Simulation summary

When the (10-11) surface of Ti7Ni6 (R-3m) (4.1 Å film) is calculated with PBEsol, the density of states N(E) averaged over approximately EF ± 0.2 eV is 1.646 states/eV per atom.

When V_Cu^{×} in RbK4CuO2Se (P4/mmm, no. 123) (36 atoms/cell) is calculated with HSE06, the computed largest energy gap near the Fermi level is 1.301 eV, the total magnetization of the cell is 1 Bohr magnetons and the maximum site-projected spin moment is 0.444 Bohr magnetons.

When Mn substituting for Sb (site 4 of 4) in Sb4Te3 (C2/m) (1 in 24) is calculated with rVV10, the lattice parameter a is 7.584 Å, the b lattice parameter is 4.368 Å, the c lattice constant is 28.32 Å, the ⟨dNN⟩ (dopant site, 6-fold coordination) is 2.932 Å and the ΔV/V (per-atom volumes) is -1.456 %.

When Fe_V in HfTi3VN5 (R3m, no. 160) (1-in-4 replacement) is calculated with PET-OMat-S (machine-learned potential), the substitution energy is 2.13 eV.